* thermal ALD of Ni2Si on Ni-terminated δ-Ni2Si(100) (axes b < a < c) from Ni(EtCp)2, then Si3H8, doses: 10 Pa for 2 s then 100 Pa for 10 s, with 5 s purges: a mean-field microkinetic model on RPBE//rev-vdW-DF2 (worse than guessing on published processes) (remark: this model missed its lab check; growth from the precursor alone may be false; the model has no sink for the precursor's carbon, so any that stays limits growth; saturation is unsure, as dense layers rebuild the surface; no growth of Ni2Si; that may be false, as this functional puts deposition too far uphill) net Ni growth per cycle (400 °C) 0.00 atoms/nm², net Si growth per cycle (400 °C) 0.00 atoms/nm²
* thermal ALD of NiSi2 on Si-terminated NiSi2(111) from Ni(dmap)2, then SiH4, doses: 10 Pa for 2 s then 100 Pa for 10 s, with 5 s purges, dmap: 1-dimethylamino-2-propoxide: a mean-field microkinetic model on RPBE//rev-vdW-DF2 (worse than guessing on published processes) (remark: this model missed its lab check; growth from the precursor alone may be false; the model has no sink for the precursor's carbon, so any that stays limits growth; saturation is unsure, as dense layers rebuild the surface; no growth of NiSi2; that may be false, as this functional puts deposition too far uphill) net Ni growth per cycle (100 °C) 0.00 atoms/nm², net Si growth per cycle (100 °C) 0.00 atoms/nm², net Ni growth per cycle (200 °C) 0.00 atoms/nm², net Si growth per cycle (200 °C) 0.00 atoms/nm², net Ni growth per cycle (300 °C) 0.00 atoms/nm², net Si growth per cycle (300 °C) 0.00 atoms/nm²
* thermal ALD of NiSi on Ni/Si-terminated NiSi(111) from Ni(dmap)2, then SiH3N(CH3)2, doses: 10 Pa for 2 s then 100 Pa for 10 s, with 5 s purges, dmap: 1-dimethylamino-2-propoxide: a mean-field microkinetic model on optB88-vdW//rev-vdW-DF2 (worse than guessing on published processes) (remark: this model missed its lab check; the precursor already loosens a ligand as it lands; the model has no sink for the precursor's carbon, so any that stays limits growth; saturation is unsure, as dense layers rebuild the surface; no growth of NiSi, with solid SiO2 favoured; that may be false, as this functional puts deposition too far uphill) net Ni growth per cycle (100 °C) 0.00 atoms/nm², net Si growth per cycle (100 °C) 0.00 atoms/nm², net Ni growth per cycle (300 °C) 0.00 atoms/nm², net Si growth per cycle (300 °C) 0.0050 atoms/nm², net Ni growth per cycle (400 °C) 0.00 atoms/nm², net Si growth per cycle (400 °C) 0.00 atoms/nm²